Q: What does r2SCAN with HSE06 band edges give for aluminum at the germanium position in orthorhombic CdCu$_2$GeSe$_2$S$_2$ [Fmm2]?
A: The transition level above valence band (0/-1) is 0.05 eV and the transition level below conduction band (0/-1) is 1.17 eV.